crystal & space group & case & theory & result \\
\hline
rock salt lead selenide & #225 & (001) surface, 18.5 Å film & SCAN & surface energy 0.2 J/m² \\
N3NbTaV & #38 & - & LDA (VWN) & density of states within about 0.4 eV of the Fermi level 0.168 states/eV per atom \\
Cd4MgSTe4 & #8 & v_Cd[0] center (site 4 of 4), 30-atom cell, from the pure elements & PBE & defect formation energy 2.7 eV \\
cubic tin telluride & - & Sn_Te[0] center, 32-atom cell & PBEsol & mean outward shift of the defect site's first shell of neighbours -0.088 Å; largest shift of a host atom 0.088 Å \\